Calculated properties

crystal; space group; case; theory; remark; result
ZrSiO4; I41/amd; F on O's site next to a vacancy of O, in its lowest form at each charge; DFT-r2SCAN; not checked against measurements; "minimum eigenvalue of the elastic dipole tensor P(q = +3), electron chemical potential at the VBM (positive for a defect that expands the host) 1.8 eV; middle eigenvalue of the elastic dipole tensor, charge state +3, E_F at the valence band maximum (positive for lattice expansion) 4.5 eV; largest principal value of the elastic dipole tensor in charge state +3 with the Fermi level at the VBM (positive for lattice expansion) 14.8 eV"
4H-silicon carbide; P63mc; Mg–B complex (Mg_Si–B_C), lowest formation energy configuration for each q; DFT-r2SCAN; not checked against measurements; "minimum eigenvalue of the elastic dipole tensor P(q = -1), electron chemical potential at the VBM (positive for a defect that expands the host) 5.4 eV; middle eigenvalue of the elastic dipole tensor, charge state -1, E_F at the valence band maximum (positive for lattice expansion) 19.1 eV; largest principal value of the elastic dipole tensor in charge state -1 with the Fermi level at the VBM (positive for lattice expansion) 24.1 eV"
beta-gallium oxide; C2/m; Zn–Ti complex (Zn_Ga–Ti_Ga), lowest formation energy configuration for each q; DD-r2SCAN; not checked against measurements; "lowest eigenvalue of the elastic dipole tensor in charge state 0 (positive for lattice expansion) 5.4 eV; second-largest principal component of the elastic dipole tensor for charge state 0 (positive if the defect expands the lattice) 5.9 eV; maximum eigenvalue of the elastic dipole tensor P_ij for q = 0 (positive = expansive) 6.6 eV"
germanium; -; Si–N complex (Si_Ge–N_Ge), lowest formation energy configuration for each q; DD-r2SCAN; -; "lowest eigenvalue of the elastic dipole tensor in charge state 0 (positive for lattice expansion) -15.6 eV; second-largest principal component of the elastic dipole tensor for charge state 0 (positive if the defect expands the lattice) -14.9 eV; maximum eigenvalue of the elastic dipole tensor P_ij for q = 0 (positive = expansive) 0.2 eV"
silicon; -; Cl–Sb complex (Cl_i–Sb_Si), lowest formation energy configuration for each q; DD-r2SCAN; -; "lowest eigenvalue of the elastic dipole tensor in charge state 0 (positive for lattice expansion) 11.7 eV; second-largest principal component of the elastic dipole tensor for charge state 0 (positive if the defect expands the lattice) 12.6 eV; maximum eigenvalue of the elastic dipole tensor P_ij for q = 0 (positive = expansive) 30.3 eV"
monoclinic hafnium oxide; P21/c; vacancy–S complex (v_Hf–S_O), lowest formation energy configuration for each q; DFT-HSE06; not checked against measurements; "minimum eigenvalue of the elastic dipole tensor P(q = -4), electron chemical potential at the VBM (positive for a defect that expands the host) 1.3 eV; middle eigenvalue of the elastic dipole tensor, charge state -4, E_F at the valence band maximum (positive for lattice expansion) 13.7 eV; largest principal value of the elastic dipole tensor in charge state -4 with the Fermi level at the VBM (positive for lattice expansion) 24.5 eV"
aluminum nitride; -; Li–Ge complex (Li_Al–Ge_Al), lowest formation energy configuration for each q; DFT-r2SCAN; not checked against measurements; "lowest eigenvalue of the elastic dipole tensor in charge state 0 (positive for lattice expansion) 1.7 eV; second-largest principal component of the elastic dipole tensor for charge state 0 (positive if the defect expands the lattice) 6.1 eV; maximum eigenvalue of the elastic dipole tensor P_ij for q = 0 (positive = expansive) 6.2 eV"
gallium nitride; -; H–S complex (H_i–S_N), lowest formation energy configuration for each q; DFT-r2SCAN; not checked against measurements; "lowest eigenvalue of the elastic dipole tensor in charge state 0 (positive for lattice expansion) 18.9 eV; second-largest principal component of the elastic dipole tensor for charge state 0 (positive if the defect expands the lattice) 19.3 eV; maximum eigenvalue of the elastic dipole tensor P_ij for q = 0 (positive = expansive) 21.8 eV"
corundum (alumina); -; F–Cl complex (F_O–Cl_O), lowest formation energy configuration for each q; DFT-r2SCAN; not checked against measurements; "lowest eigenvalue of the elastic dipole tensor in charge state 0 (positive for lattice expansion) 19.5 eV; second-largest principal component of the elastic dipole tensor for charge state 0 (positive if the defect expands the lattice) 30.9 eV; maximum eigenvalue of the elastic dipole tensor P_ij for q = 0 (positive = expansive) 40.4 eV"
monoclinic zirconia; P21/c; Ta–La complex (Ta_Zr–La_Zr), lowest formation energy configuration for each q; DFT-HSE06; not checked against measurements; "lowest eigenvalue of the elastic dipole tensor in charge state 0 (positive for lattice expansion) 8.0 eV; second-largest principal component of the elastic dipole tensor for charge state 0 (positive if the defect expands the lattice) 13.8 eV; maximum eigenvalue of the elastic dipole tensor P_ij for q = 0 (positive = expansive) 17.1 eV"
rutile germanium dioxide; P42/mnm; N–Al complex (N_O–Al_Ge), lowest formation energy configuration for each q; DFT-r2SCAN; "depends on the cell's size; not checked against measurements"; "minimum eigenvalue of the elastic dipole tensor P(q = +4), electron chemical potential at the VBM (positive for a defect that expands the host) 15.3 eV; middle eigenvalue of the elastic dipole tensor, charge state +4, E_F at the valence band maximum (positive for lattice expansion) 20.6 eV; largest principal value of the elastic dipole tensor in charge state +4 with the Fermi level at the VBM (positive for lattice expansion) 32.9 eV"
cubic Sc2O3; Ia-3; N on O's site next to Zr on Sc's site, in its lowest form at each charge; DFT-HSE06; not checked against measurements; "minimum eigenvalue of the elastic dipole tensor P(q = -2), electron chemical potential at the VBM (positive for a defect that expands the host) 7.9 eV; middle eigenvalue of the elastic dipole tensor, charge state -2, E_F at the valence band maximum (positive for lattice expansion) 11.3 eV; largest principal value of the elastic dipole tensor in charge state -2 with the Fermi level at the VBM (positive for lattice expansion) 14.4 eV"
orthorhombic disilicon dinitride oxide; Cmc21; P–Al complex (P_Si–Al_Si), lowest formation energy configuration for each q; HSEsol; "the pair may not be bound; not checked against measurements"; "minimum eigenvalue of the elastic dipole tensor P(q = -2), electron chemical potential at the VBM (positive for a defect that expands the host) 6.4 eV; middle eigenvalue of the elastic dipole tensor, charge state -2, E_F at the valence band maximum (positive for lattice expansion) 15.6 eV; largest principal value of the elastic dipole tensor in charge state -2 with the Fermi level at the VBM (positive for lattice expansion) 20.4 eV"
C; Fd-3m; Ge on C's site next to Mg on C's site, in its lowest form at each charge; DFT-HSE06; -; "minimum eigenvalue of the elastic dipole tensor P(q = +1), electron chemical potential at the VBM (positive for a defect that expands the host) 19.4 eV; middle eigenvalue of the elastic dipole tensor, charge state +1, E_F at the valence band maximum (positive for lattice expansion) 65.9 eV; largest principal value of the elastic dipole tensor in charge state +1 with the Fermi level at the VBM (positive for lattice expansion) 69.5 eV"
HZO; Pc; Ta–La complex (Ta_Hf–La_Hf), ordered phase of the alloy, minimum-energy defect configuration at each q; DFT-r2SCAN; not checked against measurements; "lowest eigenvalue of the elastic dipole tensor in charge state 0 (positive for lattice expansion) 11.3 eV; second-largest principal component of the elastic dipole tensor for charge state 0 (positive if the defect expands the lattice) 14.6 eV; maximum eigenvalue of the elastic dipole tensor P_ij for q = 0 (positive = expansive) 18.9 eV"
zinc-blende ZnS; F-43m; Au on Zn's site, in its lowest form at each charge; DFT-r2SCAN; not checked against measurements; "lowest eigenvalue of the elastic dipole tensor in charge state 0 (positive for lattice expansion) 0.3 eV; second-largest principal component of the elastic dipole tensor for charge state 0 (positive if the defect expands the lattice) 3.0 eV; maximum eigenvalue of the elastic dipole tensor P_ij for q = 0 (positive = expansive) 5.0 eV"
c-indium oxide; -; Ti–N complex (Ti_In–N_O), lowest formation energy configuration for each q; DFT-HSE06; "the supercell may bias an open shell's anisotropy; not checked against measurements"; "minimum eigenvalue of the elastic dipole tensor P(q = +3), electron chemical potential at the VBM (positive for a defect that expands the host) 1.2 eV; middle eigenvalue of the elastic dipole tensor, charge state +3, E_F at the valence band maximum (positive for lattice expansion) 3.3 eV; largest principal value of the elastic dipole tensor in charge state +3 with the Fermi level at the VBM (positive for lattice expansion) 7.3 eV"
gallium arsenide; -; Si–Cu complex (Si_As–Cu_Ga), lowest formation energy configuration for each q; DFT-HSE06; the pair may not be bound; "minimum eigenvalue of the elastic dipole tensor P(q = -3), electron chemical potential at the VBM (positive for a defect that expands the host) -0.6 eV; middle eigenvalue of the elastic dipole tensor, charge state -3, E_F at the valence band maximum (positive for lattice expansion) -0.6 eV; largest principal value of the elastic dipole tensor in charge state -3 with the Fermi level at the VBM (positive for lattice expansion) -0.3 eV"
beta-silicon nitride; P63/m; P–Hf complex (P_Si–Hf_Si), lowest formation energy configuration for each q; DFT-HSE06; not checked against measurements; "minimum eigenvalue of the elastic dipole tensor P(q = +1), electron chemical potential at the VBM (positive for a defect that expands the host) 6.8 eV; middle eigenvalue of the elastic dipole tensor, charge state +1, E_F at the valence band maximum (positive for lattice expansion) 16.2 eV; largest principal value of the elastic dipole tensor in charge state +1 with the Fermi level at the VBM (positive for lattice expansion) 19.6 eV"
C-type yttrium oxide; -; H–Ge complex (H_i–Ge_Y), lowest formation energy configuration for each q; DFT-HSE06; not checked against measurements; "lowest eigenvalue of the elastic dipole tensor in charge state 0 (positive for lattice expansion) 4.5 eV; second-largest principal component of the elastic dipole tensor for charge state 0 (positive if the defect expands the lattice) 7.2 eV; maximum eigenvalue of the elastic dipole tensor P_ij for q = 0 (positive = expansive) 9.7 eV"